DFT results

ruthenium monosilicide (Pm-3m, #221), V_Si–O complex, O next to 1 Si, including the vacancy's formation, O taken from O2 gas, removed Si referred to the pure element
functional: r²SCAN
remark: not checked against measurements
solution energy without ZPE correction: 0.82 eV
zero-point-corrected energy of solution ΔE_sol: 0.85 eV

CCHCHC adsorbed on Al-terminated γ-TiAl(110)
functional: rev-vdW-DF2
remark: this method missed its lab check
E_form using CH4 gas and H2 gas as references: 3.98 eV

a-InGaZnO (In:Ga:Zn = 1:3:2), O atom (bonded to 1 Ga and 2 Zn; 3.11 Å from the defect) at an O vacancy (charge 0; the missing O was bonded to 1 In and 3 Ga; nearest metals Ga at 1.4 Å, Ga at 1.5 Å, Ga at 2.4 Å, In at 2.4 Å and Ga at 3.2 Å)
functional: r²SCAN
remark: not checked against measurements; a learned potential made the glass; with the core hole its sign may differ
O 1s binding energy shift in the initial-state approximation, relative to the O mean in the pristine film: -0.33 eV
O 1s BE shift (initial state only, same atom, defective minus pristine): -0.20 eV

GeCl(OH)2–OGeH3 + H3O⁺(aq) (Ge–O acid hydrolysis, GeO2 cluster model), 3 further explicit waters, etchant at 1 mol/L, associative path
functional: PBE0-D3(BJ)/SMD//B3LYP-D4
remark: this method missed its lab check
Gibbs free energy of activation ΔG‡ at 25 °C for the greatest climb from the reactants or any previously reached minimum: 51.7 kJ mol⁻¹
log10 of the reaction rate per bond in 1/s from the Eyring equation at 25 °C with 1 M etchant: 3.7

anatase-phase TiO2 with 4 Al substituted for Ti and 2 O atoms removed in a cell of 8 formula units, lowest arrangement found, stress-free, space group P1, the ideal anatase cell's axes a ≤ b
functional: r2SCAN+rVV10
remark: this method missed its lab check; the anatase cell is probably only metastable; the anatase cell is partly reconstructed
wavenumber of the soft transverse optical phonon polarised along a: 61 cm⁻¹
soft phonon frequency for polarization along b: 61 cm⁻¹
c-axis soft-mode frequency: 478 cm⁻¹
soft-mode fraction of the ionic dielectric constant along a: 0.13
soft-mode fraction of the ionic dielectric constant along b: 0.21
soft-mode dielectric strength normalised to the sum over all polar phonons (E ∥ c): 0.09

heavily germanium-doped 4H-SiC (P6_3mc) with 1.56% carbon-site substitution (7.6×10²⁰ cm⁻³), periodic array of neutral dopants, site beside 4 Si (quasi-cubic), at the undoped r2SCAN lattice, site symmetry 3m, no spin-orbit coupling
functional: HSE06 on r2SCAN geometries
remark: not checked against measurements; another form is close in energy, and other methods may prefer it; the valence band edge is ill-defined
doping shift ΔEv of the lowest-energy component of the split VB edge: -0.179 eV
VBM spectral weight (lowest split component): 63 %
valence band edge shift due to doping (second split component from the bottom): 0.447 eV
spectral weight in the next-to-lowest level arising from valence band edge splitting: 34 %

PO adsorbed on the Mo(321) surface
functional: rev-vdW-DF2
Bader net charge Q_ads: -1.22 e
ΔΦ_ads at an area of 1.11 nm² per adsorbate: 0.14 eV
maximum harmonic vibrational wavenumber of the adsorbate: 524 cm⁻¹

β-Si3N4(0001) with 6.0 F and 6.0 NH per nm², C atom (in C4H12HfO4; bonded to 3 H and O; C-O 1.39 Å; one of 3 alike) of reacted Hf(OMe)4 (turned into C4H12FHfO4 (with F from the slab, on Si)), coverage 0.67 per nm²
functional: r2SCAN on r2SCAN+rVV10 geometries
remark: other products may be lower
Bader effective charge of carbon in the ground state: 0.60 e
C Bader charge (core-hole state, incl. hole charge): -0.50 e
screening electrons gained by the adsorbate with the core hole (Bader count, which overstates charge transfer): 0.09
spread of the C 1s initial-state shifts across like atoms (highest minus lowest): 0.27 eV

rutile TiO2 (P42/mnm), Al on Ti's site next to a vacancy of O, charge +2, spin 1/2, about C1 symmetry, nucleus: O with 2 Ti at 1.86 to 2.12 Å and 1 Al at 1.89 Å, 2.58 Å from the atom with the most spin
functional: HSE
remark: the sign means little, as η is near 1
¹⁷O quadrupole coupling constant: -2.07 MHz
quadrupolar asymmetry parameter ηQ: 0.92

thermal ALD of TiSi2 on Si-terminated C54-TiSi2(111) from Ti(CH3)2Cp2, then SiH3Cl, doses: 10 Pa for 2 s then 100 Pa for 10 s, with 5 s purges
functional: a mean-field microkinetic model on rev-vdW-DF2 (worse than guessing on published processes)
remark: this model missed its lab check; the model has no sink for the precursor's carbon, so any that stays limits growth; saturation is unsure, as dense layers rebuild the surface; no growth of TiSi2, with solid SiC favoured; that may be false, as this functional puts deposition too far uphill; not yet steady
net GPC (Si, 400 °C): 0.00 atoms/nm²
net GPC (Ti, 400 °C): 0.00 atoms/nm²

bare Cu(111), surface Cu atom (bonded to 9 Cu, and to C of the adsorbate; 0.1 Å above the adsorbate-free surface's top heavy atom; one of 2 alike) beside reacted MgCp2 (split into C5H5Mg (on Cu) and C5H5 (on Cu)), coverage 1.14 per nm²
functional: r2SCAN+rVV10
remark: other products may be lower
smallest bond length d(Cu–Cu): 2.50 Å
maximum Cu–Cu bond length: 2.63 Å
interatomic distance of the Cu-C bond (substrate to adsorbate): 2.18 Å

amorphous In-Ga-Zn oxide (In:Ga:Zn = 5:1:3), Zn atom (bonded to 3 O; to 4 O without the defect; 1.67 Å from the defect) at an O vacancy (charge 0; the missing O was bonded to 1 Ga and 2 Zn; nearest metals Ga at 1.6 Å, Zn at 1.7 Å, Zn at 1.7 Å, Zn at 3.0 Å and Zn at 3.2 Å)
functional: LAK on r2SCAN geometries
remark: such values missed their lab check; a learned potential made the glass
⁶⁷Zn quadrupolar coupling constant C_Q: -13.6 MHz